First-principles data

compound, space group, theory, shear modulus [GPa], Young's modulus [GPa], Poisson ratio, density [g/cm³], hydrostatic bulk modulus [GPa], universal anisotropy index, experiment
KY3F10, No. 225, DFT (r2SCAN), 46.1, 119, 0.29, 4.29, 94.2, 0.01, "density 4.28 g/cm³ (cubic, 300 K)"
HfZrCu2Ga2, No. 187, DFT (r2SCAN), 89.5, 220, 0.23, 9.11, 135, 0.11, -
Ba13Sn8Si6As22, No. 121, r2SCAN+rVV10, 18.9, 48.7, 0.29, 5.29, 37.3, 1.0, -
NH4FeBr3, No. 1, r2SCAN+U+rVV10, 6.7, 18.0, 0.34, 3.52, 18.2, 2.3, -
Y5In4Al, No. 123, DFT (r2SCAN), 24.2, 64.4, 0.33, 5.98, 62.4, 7.0, -
Y2GaAs, Cmcm, DFT (r2SCAN), 49.3, 121, 0.23, 5.46, 74.7, 0.34, -
CaSn7, Fm-3m, DFT (r2SCAN), 16.9, 45.6, 0.35, 6.69, 50.1, 0.65, -
La2Ni4SbP3, P-4m2, DFT (r2SCAN), 55.7, 146, 0.31, 7.28, 130, 0.25, -
ScPdAgZn, F-43m, DFT (r2SCAN), 29.4, 81.3, 0.38, 8.14, 116, 2.0, -
MnCoIr6, No. 123, DFT (r2SCAN), 180, 449, 0.25, 19.1, 300, 0.33, -
Sr3Au4Sn7, No. 12, DFT (r2SCAN), 21.7, 58.2, 0.34, 8.68, 60.2, 1.1, -
HgAsP, P3m1, r2SCAN+rVV10, 13.8, 36.0, 0.30, 6.80, 25.0, 15, -
C12H11Br2NO2, P-1, r2SCAN+rVV10, 6.1, 15.8, 0.31, 2.05, 12.8, 2.6, -
CoRu2Ir9, No. 123, DFT (r2SCAN), 227, 561, 0.23, 19.9, 350, 0.22, -
Sr2Al6O11, Pnnm, DFT (r2SCAN), 70.8, 178, 0.26, 3.79, 121, 0.31, -
SrAg6Si2, No. 123, DFT (r2SCAN), 32.9, 87.4, 0.33, 7.69, 85.7, 1.2, -